Simulation summary

Task: estimate the r²SCAN shifted to the HSE06 gap result for CdIO$_{2}$Sb (P2$_{1}$/m, No. 11).
Answer: calculated absorption edge offset above E$_{g}$ 0.44 eV, photon energy hν at the 10 per micron onset of direct absorption 3.73 eV, α at 589 nm (direct transitions only) 0.00 per μm and ideal solar conversion efficiency of a 0.5 micron thick PV cell without phonon-assisted absorption 6.1 %

Task: estimate the r2SCAN meta-GGA result for Ca2In7Sn2 (C2/m).
Answer: spectral extent of optical hyperbolicity 0.00 eV and mean imaginary part of the interband dielectric function from 800 to 2500 nm 77